Within HSE06, SnGeSi4 in No. 156 is found to have an electron effective mass m* of 0.27 m_e. Within PBEsol, AgCuAl in No. 187 is found to have a Debye temperature ΘD from the average sound velocity of 345.5 K. CaPdLiZn in No. 160 was studied in r2SCAN, where its cell volume per atom equals 20.4 Å^3/atom. Within PBEsol+DMFT, ScMnFe2Co2 in No. 44 is found to have a largest long-lived d-shell local moment in the paramagnetic state of 3.718 μ_B and a highest instantaneous on-site magnetic moment of the d electrons of 3.841 μ_B. Within PBEsol, Ba2Nb2O7 in No. 12 is found to have a lowest ω_opt(Γ) (< 0 if imaginary) of 58.50 1/cm, a direction-averaged optical dielectric constant of 3.346, an average lattice thermal conductivity at room temperature of 1.750 W m-1 K-1, an average lattice thermal conductivity of the isotopically pure crystal at room temperature of 1.750 W m-1 K-1 and a static refractive index n(0) averaged over directions of 1.829. Within r2SCAN, ordered Cd0.75Zn0.25Se0.75Te0.25 in No. 8 (uniaxial strain ∥ [100]: +1.5%) (remark: without LO-TO splitting) is found to have a top zone-centre optical mode of 190 1/cm. ordered Zn1.5Cd0.5BiPN4 in No. 1 was studied in r2SCAN, where its formation enthalpy equals -0.14 eV/atom. SrMg6In2 in P4/mmm was studied in HSE06, where its cell volume per atom equals 26.1 Å^3/atom. In3BP4 in No. 115 was studied in vdW-DF, where its direction-averaged hole mass mh (harmonic mean) equals 0.164 m_e. Within LDA, MoIr3 in No. 221 is found to have a computed band gap of 0.00 eV. Tl2Au2Se3S in Amm2 was studied in PBEsol (remark: without LO-TO splitting), where its top zone-centre optical mode equals 302 1/cm. Within PBEsol, ordered In0.5Al0.5S in No. 5 is found to have a direction-averaged hole mass mh (harmonic mean) of 1.193 m_e, a modulus of rigidity (Hill average) of 8.03 GPa, a polycrystalline Young's modulus (Hill) of 18.39 GPa, a ν_VRH of 0.145, a longitudinal wave velocity of the polycrystalline aggregate of 2.399 km s⁻¹ and a transverse sound velocity vt of the polycrystalline aggregate of 1.545 km s⁻¹.